Computed values

[r2SCAN] Nb4ReZnSi9 [C2]: bulk modulus = 189 GPa
[r2SCAN] La2Be2GeAs [P63mc]: bulk modulus = 85 GPa
[r2SCAN] ZnTiN2 [Pna21]: bulk modulus = 171 GPa
[r2SCAN+U] trigonal NaMn2O3 [P-31m, no. 162]: bulk modulus = 106 GPa
[r2SCAN+rVV10] hexagonal Sc2Te [P63/mmc, no. 194]: bulk modulus = 60 GPa
[r2SCAN+rVV10] orthorhombic Ag2SnTe3 [Fddd, no. 70]: bulk modulus = 62 GPa
[r2SCAN] monoclinic Ti5Mn4 [C2/m, no. 12]: bulk modulus = 102 GPa
[r2SCAN] cubic Co18Ni8Sn [Im-3m, no. 229]: bulk modulus = 187 GPa
[r2SCAN] rhombohedral CsInO2 [R-3m, no. 166]: bulk modulus = 95 GPa
[r2SCAN] rhombohedral Hf2Ni9Ge [R3m, no. 160]: bulk modulus = 205 GPa
[r2SCAN] Co5Al4 [I4/mmm]: bulk modulus = 172 GPa
[r2SCAN] cubic Fe12ThO20 [F23, no. 196]: bulk modulus = 61 GPa
[r2SCAN+U] tetragonal V3BrF7 [P42/mmc, no. 131]: bulk modulus = 53 GPa
[r2SCAN] Y3HfPt4PbBi3 [P-43m]: bulk modulus = 104 GPa
[r2SCAN+rVV10] orthorhombic NbVS4 [Pmma, no. 51]: bulk modulus = 49 GPa
[PBEsol] hexagonal Nd3Tb3CrSbTe [P-6, no. 174]: bulk modulus = 56 GPa